First-principles data

According to LDA, a SrTiO$_3$–CaZrO$_3$ perovskite superlattice with (110) orientation (1 and 1 cation planes in turn, stress-free, space group Ccc2, pseudocubic axes a ≤ b, single domain at 0 K and fixed strain) (remark: the same calculation in r2SCAN+rVV10 missed its lab check; the cell is polar, so this may be a frozen ferroelectric's response; omits the quantum motion that keeps real SrTiO3 non-polar) has an ε$_r$ (E ⊥ layers, between ±1 MV/cm) of 50.0, an out-of-plane polarisation induced by a field of 1 MV/cm of 4.34 μC/cm2 and a stored energy density ∫E dP from 0 to 1 MV/cm normal to the layers of 2.16 J/cm³.